Simulation summary

SnBeCu2Te4 [I-4, #82] / r2SCAN and r2SCAN+rVV10 / highest LO frequency of the IR-active modes: 437 cm⁻¹
V2Al2O7 [C2/c, #15], 300 K / r2SCAN+U / κph ∥ a: 4.9 W m-1 K-1 / b-axis lattice thermal conductivity: 4.9 W m-1 K-1 / κL along c: 4.5 W m-1 K-1